Hf3N4 in Fd-3m was studied in MACE-MPA-0 (machine-learned potential) (remark: without LO-TO splitting), where its highest Γ-point phonon frequency equals 691 1/cm.
Rb8GaNbO8 in C2/m was studied in DFT (LDA) (remark: doubtful: it includes the strain energy of another functional's geometry), where its formation energy from the elements equals -1.6 eV atom⁻¹.
ordered GeS₀.₂₅Se₁.₇₅ in #5 ((010) biaxial strain, ε = +0.5%) was studied in PET-OMat-S+D3(BJ) (machine-learned potential) (remark: doubtful: it relaxed to a cell whose proportions differ from the given one's by over 8%), where its cell volume per atom equals 26 A^3/atom.
Within bond-order (force field), ordered CdSe₀.₅Te₀.₅ in #160 is found to have a cell volume per atom of 31 A^3/atom.